First-principles data

crystal, system, functional, remark, surface-normal component of the infrared intensity per cell [km/mol]
amorphous SiO2 with 4.1 OH per nm², "band of the antisymmetric Si-O stretch of OH bonded to Si (mixed with the bend of OH bonded to Si; Si-O stretch of OH bonded to Si; one mode per cell), 1.5 nm² cell", rev-vdW-DF2, "not checked against measurements; one small patch, and a learned potential made the glass", 0.0